When the reaction Cr(CO)6 → Cr(CO)5* + CO (neutral ligand's displacement) on hydroxylated monoclinic HfO2(-111) with 2.3 terminal and 2.3 bridging OH/nm² (surface supercell of 1.31 nm²) is calculated with HSE06-D3(BJ)//r²SCAN+rVV10 (remark: not checked against measurements; a more strongly bound state lies off this path), the E_ads before reaction (negative = bound) is -0.94 eV.
When Hf at the coincidence boundary between Mo (001) and TiN (001) (0.79 nm² of interface per solute atom, surface cell ratio 8:9, relative rotation 45°, residual TiN strain -0.7% / -0.7%) is calculated with RPBE (remark: the same calculation in r2SCAN missed its lab check; an idealized interface, with no sites tried inside the TiN), the Rice-Wang ΔW_sep per solute, solute retained on the cleaved Mo surface (< 0 embrittling) is 0.34 eV.
We ran HSE06 ΔSCF on HSE06+D3(BJ) geometries on an O atom (bonded to 2 Hf at 1.93 to 1.98 Å with an angle of 109°; 3.0 Å from the defect's centre; 1.2 Å into the amorphous HfO2 from the interface) at an O dangling bond (backed by one Hf) with Cl in place of the O (charge 0; 1.2 Å into the amorphous HfO2 from the interface) in a stack of a-HfO2-coated WSe2 monolayer (remark: atoms' shifts narrowly missed their lab check; one small model of the interface) and found that its change in the same atom's O 1s binding energy on introducing the defect is -0.25 eV.
When the gas-phase oxidative addition Ru(PhEt) + H2S → RuH(PhEt)(SH) (PhEt: ethylbenzene) is calculated with PBE0-D3(BJ)//ωB97X-D3(BJ) (ωB97X-V for some structures) (remark: the same calculation in ωB97M-V missed its lab check on activation energies; spin-contaminated), the activation enthalpy at 298 K relative to the separated reactants on the singlet surface is -60.1 kJ/mol.